Calculated properties

[r²SCAN + spin-orbit coupling] V2O5 (C2/m): undoped conductivity over relaxation time (900 K) = 9.7e-05 ×10¹⁸ per Ω m s
[PBEsol+U] PdAs2O6 (P-31m): electronic permittivity = 5.82, ionic permittivity = 5.74, refractive index = 2.41, birefringence = 0.033, reflectance below the gap = 0.171, electronic polarisability = 14.0 Å³ per formula unit
[r²SCAN] Zn2AlCr3S8 (R-3m, #166): rms displacement along one axis at 0 K (Zn) = 0.045 Å, rms displacement along one axis at 0 K (Al) = 0.051 Å, rms displacement along one axis at 0 K (Cr) = 0.041 Å, rms displacement along one axis at 0 K (S) = 0.047 Å
[r²SCAN+rVV10] AlIrBr6 (C2, #5): highest phonon frequency = 333 cm-1, highest longitudinal phonon frequency at gamma = 333 cm-1, mean phonon frequency = 157 cm-1, Debye temperature of the mean phonon frequency = 301 K, widest phonon gap = 69 cm-1, zero point energy = 29.2 meV/atom
[HSE06 + spin-orbit coupling] MgTi2O5 (C2/c, #15), mobile electrons: highest power factor over relaxation time (300 K) = 15 ×10¹⁰ W/(m K² s), highest power factor over relaxation time (600 K) = 30 ×10¹⁰ W/(m K² s), highest power factor over relaxation time (900 K) = 35 ×10¹⁰ W/(m K² s)
[r²SCAN+rVV10] Ba2MgP2 (Cmc21, #36): formation energy = -1.2 eV per atom
[r²SCAN] Tb4Rh7Sb6 (Im-3m): phonon-limited resistivity at 300 K = 87 μΩ cm
[r²SCAN] Fe3Al2Si3 (P-1): rms displacement at 298 K (Fe, a) = 0.054 Å, rms displacement at 298 K (Fe, b) = 0.052 Å, rms displacement at 298 K (Fe, c) = 0.052 Å, rms displacement at 298 K (Al, a) = 0.069 Å, rms displacement at 298 K (Al, b) = 0.067 Å, rms displacement at 298 K (Al, c) = 0.080 Å
[r²SCAN + spin-orbit coupling] Cd2Sn2As3P (C2, #5), mobile electrons (remark: The undoped crystal's own electrons and holes change the coefficient by 10 μV/K or more up to 10¹⁸ per cm³ at 600 K and up to 10¹⁸ at 900 K, and the second set's often at heavier doping and lower temperature too. Those values hang on the gap, and on giving electrons and holes the same relaxation time. r2SCAN usually makes a gap too narrow. HSE06 gives these bands a gap of 0.50 eV): highest power factor over relaxation time (with a coefficient of at least 100 microvolt per K, 600 K) = 1.6 ×10¹⁰ W/(m K² s), highest power factor over relaxation time (with a coefficient of at least 100 microvolt per K, 900 K) = 3.3 ×10¹⁰ W/(m K² s)
[r²SCAN] CuAl (Pmma): highest phonon frequency = 391 cm-1, mean phonon frequency = 209 cm-1, Debye temperature of the mean phonon frequency = 400 K, widest phonon gap = 30 cm-1, zero point energy = 38.8 meV/atom, isochoric specific heat at 298 K = 0.501 J/(g K)
[r²SCAN + spin-orbit coupling] Ca2Bi (I4/mmm) (remark: The undoped crystal's own electrons and holes change the coefficient by 10 μV/K or more up to 10¹⁹ per cm³ at 300 K, up to 10²⁰ at 600 K and up to 10²¹ at 900 K, and the second set's often at heavier doping and lower temperature too. Those values, of which some even have their sign reversed, hang on the gap, and on giving electrons and holes the same relaxation time. r2SCAN usually makes a gap too narrow. HSE06 gives these bands a gap of 0.44 eV): undoped Seebeck coefficient (a, 300 K) = -124 μV/K, undoped Seebeck coefficient (a, 600 K) = -121 μV/K, undoped Seebeck coefficient (a, 900 K) = -117 μV/K, undoped Seebeck coefficient (c, 300 K) = 249 μV/K, undoped Seebeck coefficient (c, 600 K) = 204 μV/K, undoped Seebeck coefficient (c, 900 K) = 128 μV/K
[r²SCAN] Sc2MgGa2 (P4/mbm): plasma energy = 3.5 eV, root mean square Fermi speed = 0.38 ×10⁶ m/s, states of both spins at Fermi level = 0.63 per eV per atom, electron phonon coupling lambda = 0.41, transport electron phonon coupling = 0.44, phonon energy below which half of the transport coupling lies = 18 meV
[r²SCAN and r²SCAN+rVV10] Cs2PtCl4 (P4/mmm, #123): highest polar longitudinal frequency = 316 cm-1
[r²SCAN+rVV10] ordered CdTe0.2S0.8 (I-4m2, #119), at 300 K: frequency below which heat is carried in 100 nm grains (50%) = 47 cm-1, frequency below which heat is carried in 100 nm grains (90%) = 106 cm-1
[r²SCAN] ThPtGa (P-62m): plasma energy = 2.9 eV, root mean square Fermi speed = 0.41 ×10⁶ m/s, coupling weighted logarithmic mean phonon energy = 9.3 meV, coupling weighted root mean square phonon energy = 11 meV, lambda times mean square phonon energy = 42 meV², phonon energy below which half of lambda lies = 9.9 meV
[r²SCAN] YCuSe2 (P3m1, #156) (remark: signs depend on the cell's orientation): Pockels coefficient (r33) = 2.68 pm/V, Pockels coefficient (r22) = -2.21 pm/V, Pockels coefficient (r51) = 1.06 pm/V, Pockels coefficient (r13) = 0.49 pm/V
[r²SCAN] BaGe2P2 (P42mc): isochoric specific heat at 298 K = 0.332 J/(g K)
[r²SCAN] Mg3InGaO6 (R3m, #160): highest phonon frequency = 705 cm-1, highest longitudinal phonon frequency at gamma = 705 cm-1, mean phonon frequency = 381 cm-1, Debye temperature of the mean phonon frequency = 732 K, widest phonon gap = 0 cm-1, zero point energy = 70.9 meV/atom
[r²SCAN] SrZnO2 (P3121): static dielectric constant = 14
[r²SCAN+U] Sr6BiFe(BO3)6 (R-3): rms displacement along one axis at 0 K (Sr) = 0.041 Å, rms displacement along one axis at 0 K (Bi) = 0.031 Å, rms displacement along one axis at 0 K (Fe) = 0.039 Å, rms displacement along one axis at 0 K (B) = 0.053 Å, rms displacement along one axis at 0 K (O) = 0.061 Å
[r²SCAN] Y2HfS5 (Pnma, #62): energy above hull = 12 meV/atom, cohesive energy = 5.84 eV/atom, density = 5.29 g/cm³, formation energy with spin-orbit coupling = -2.168 eV/atom
[r²SCAN + spin-orbit coupling] RbSrPO4 (Pnma, #62), mobile electrons: highest power factor over relaxation time (300 K) = 2.8 ×10¹⁰ W/(m K² s), highest power factor over relaxation time (600 K) = 7.7 ×10¹⁰ W/(m K² s), highest power factor over relaxation time (900 K) = 14 ×10¹⁰ W/(m K² s)
[HSE06 + spin-orbit coupling] Ba2NCl (R-3m, #166), mobile electrons: Seebeck coefficient at 300 K (doping 1e+18 per cm³) = -528 μV/K, Seebeck coefficient at 300 K (doping 1e+19 per cm³) = -331 μV/K, Seebeck coefficient at 300 K (doping 1e+20 per cm³) = -150 μV/K, Seebeck coefficient at 300 K (doping 1e+21 per cm³) = -40 μV/K
[r²SCAN+rVV10] Cu2MoSe4 (I-42m), at 300 K: median speed (heat carriers along the worst direction) = 1.1 km/s, median lifetime (heat carriers along the worst direction) = 46 ps
[HSE06 + spin-orbit coupling] In2S3 (Imm2, #44), mobile electrons: Seebeck coefficient at 300 K (doping 1e+18 per cm³) = -300 μV/K, Seebeck coefficient at 300 K (doping 1e+19 per cm³) = -126 μV/K, Seebeck coefficient at 300 K (doping 1e+20 per cm³) = -34 μV/K
[r²SCAN] TiMnIrSi (F-43m, #216): strongest infrared line = 287 cm-1, strongest infrared line's intensity = 4507 km/mol, total infrared intensity = 5995 km/mol, highest polar longitudinal frequency = 404 cm-1
[r²SCAN] KPd2O3 (R-3m, #166): strongest infrared line = 550 cm-1, strongest infrared line's intensity = 996 km/mol, total infrared intensity = 2482 km/mol, highest polar longitudinal frequency = 599 cm-1
[r²SCAN] BiGaO3 (P4mm, #99) (remark: has imaginary modes): most imaginary phonon frequency = -57 cm-1, highest phonon frequency = 729 cm-1, highest longitudinal phonon frequency at gamma = 704 cm-1
[r²SCAN + spin-orbit coupling] Bi2O(SO4)2 (P-1, #2), mobile electrons (remark: The electrons are so heavy that they may hop rather than move in bands, which the calculation assumes): Seebeck coefficient at 600 K (doping 1e+18 per cm³) = -692 μV/K, Seebeck coefficient at 600 K (doping 1e+19 per cm³) = -493 μV/K, Seebeck coefficient at 600 K (doping 1e+20 per cm³) = -294 μV/K, Seebeck coefficient at 600 K (doping 1e+21 per cm³) = -82 μV/K
[HSE06 + spin-orbit coupling] CdZn3O4 (P3m1): undoped Seebeck coefficient (900 K) = -793 μV/K
[r²SCAN+U and HSE06] BaFe2F8 (C2) (remark: signs depend on the cell's orientation): piezoelectric stress coefficient (e14) = -0.32 C/m², piezoelectric stress coefficient (e16) = -0.04 C/m², piezoelectric stress coefficient (e21) = 0.06 C/m², piezoelectric stress coefficient (e22) = 0.22 C/m², piezoelectric stress coefficient (e23) = -0.03 C/m², piezoelectric stress coefficient (e25) = -0.01 C/m²
[r²SCAN+U+rVV10] C2H14CuF8N2O4V2 (P-1, #2): theoretical band gap = 0.9 eV